First-principles data

When MnMoP2 [P63/mmc, #194] is calculated with DFT-PBEsol (remark: without LO-TO splitting), the top optical phonon is 417 cm⁻¹.

When PoGa2Se4 [I4/m, #87] is calculated with PET-MAD-S 1.6 (machine-learned potential) (remark: without LO-TO splitting), the top optical phonon is 278 cm⁻¹.

When Cr3Al4 [I4/mmm] is calculated with PET-OMat-S (machine-learned potential) (remark: without LO-TO splitting), the top optical phonon is 396 cm⁻¹.

When Ti4FeNi [P4/mmm, #123] is calculated with DFT-PBEsol (remark: without LO-TO splitting), the top optical phonon is 337 cm⁻¹.